At the r²SCAN level, intermetallic SrNi2 (space group C2/m, no. 12) shows an intensity reflection coefficient at 450 nm of 52 %, an intensity reflection coefficient at 550 nm of 51 %, an intensity reflection coefficient at 633 nm of 54 % and an intensity reflection coefficient at 650 nm of 55 %.
At the r²SCAN level, Cu9Au2Ge (copper gold germanide) (space group P4/mmm, no. 123) shows an intensity reflection coefficient at 450 nm of 59 %, an intensity reflection coefficient at 550 nm of 63 %, an intensity reflection coefficient at 633 nm of 70 % and an intensity reflection coefficient at 650 nm of 72 %.
At the r²SCAN level, Ca3IrN3 (space group P63/m) shows an intensity reflection coefficient at 450 nm of 19 %, an intensity reflection coefficient at 550 nm of 21 %, an intensity reflection coefficient at 633 nm of 19 % and an intensity reflection coefficient at 650 nm of 20 %.
At the r²SCAN level, intermetallic CaGa2Al4 (space group Cmmm, no. 65) shows an intensity reflection coefficient at 450 nm of 71 %, an intensity reflection coefficient at 550 nm of 64 %, an intensity reflection coefficient at 633 nm of 64 % and an intensity reflection coefficient at 650 nm of 65 %.